Computed values

otherwise H-terminated Si(110), band of the symmetric C-H stretch of CH3 bonded to Si (one mode per cell) at the reacting site before the step SiH2CH3* → SiH* + CH4(g) (at two bonded surface atoms (Si-SiH2CH3 and Si-H)), cell area 1.3 nm²
functional: GGA-PBEsol
remark: not checked against measurements; rough, from few k-points
infrared intensity (per cell, summed over both in-plane directions): 1.9 km/mol